DFT results

Formula, Space group, Method, Result, observed
niobium digermanide, No. 139, DFT (r2SCAN), crystallographic density D_x 8.11 g/cm^3; crystal binding energy relative to isolated atoms 4.97 eV per atom; D(E_F) 0.288 per eV per atom, "NbGe2 (CrSi2 type, P6222): density 8.295 g/cm³ (X-ray density)"
B₄OsRe, No. 51, DFT (r2SCAN), crystallographic density D_x 12.88 g/cm^3; E_hull (compound itself excluded from the hull) -32 meV atom⁻¹; crystal binding energy relative to isolated atoms 7.06 eV per atom; D(E_F) 0.14 per eV per atom, -
Cl₆Mg₂Ti, No. 58, r2SCAN+U+rVV10, crystallographic density D_x 2.63 g/cm^3; E_hull (compound itself excluded from the hull) 18 meV atom⁻¹, -
Ir₂Li₃, No. 194, DFT (PBEsol), crystallographic density D_x 9.80 g/cm^3; E_hull (compound itself excluded from the hull) 72 meV atom⁻¹; D(E_F) 0.57 per eV per atom, -
As₂PdRb₂, No. 63, r2SCAN+rVV10, crystallographic density D_x 4.73 g/cm^3; E_hull (compound itself excluded from the hull) -79 meV atom⁻¹; crystal binding energy relative to isolated atoms 3.05 eV per atom, -
In2S, P-3m1, hybrid DFT (HSE06), crystallographic density D_x 5.59 g/cm^3; E_hull (compound itself excluded from the hull) 130 meV atom⁻¹, In2S (phase not stated): density 5.87 g/cm³
Mg₇O₈Zn, No. 225, hybrid DFT (HSE06), crystallographic density D_x 4.04 g/cm^3; E_hull (compound itself excluded from the hull) 15 meV atom⁻¹, -
Hg₂LaRa₂Zn, No. 123, DFT (r2SCAN), crystallographic density D_x 8.42 g/cm^3; crystal binding energy relative to isolated atoms 1.92 eV per atom; D(E_F) 0.672 per eV per atom, -
V4ReSi3, I4/mcm, DFT (r2SCAN), crystallographic density D_x 7.47 g/cm^3; E_hull (compound itself excluded from the hull) 86 meV atom⁻¹; crystal binding energy relative to isolated atoms 5.53 eV per atom; D(E_F) 0.80 per eV per atom, -
Nb₁₇O₁₆Tc₈V₆, No. 123, DFT (r2SCAN), crystallographic density D_x 8.02 g/cm^3; E_hull (compound itself excluded from the hull) 36 meV atom⁻¹; crystal binding energy relative to isolated atoms 6.59 eV per atom; D(E_F) 0.39 per eV per atom, -
BiCrMnO₅, No. 55, r2SCAN+U, crystallographic density D_x 7.08 g/cm^3; E_hull (compound itself excluded from the hull) 37 meV atom⁻¹; D(E_F) 0.27 per eV per atom, -
BiCsZn, No. 194, r2SCAN+rVV10, crystallographic density D_x 5.90 g/cm^3; E_hull (compound itself excluded from the hull) -20 meV atom⁻¹; crystal binding energy relative to isolated atoms 2.05 eV per atom; D(E_F) 0.02 per eV per atom, -